formula; symmetry; theory; highest phonon at Γ with LO-TO splitting [cm⁻¹]; LO phonon at Γ [cm⁻¹]
LiI; Fm-3m; r2SCANh; 278; 278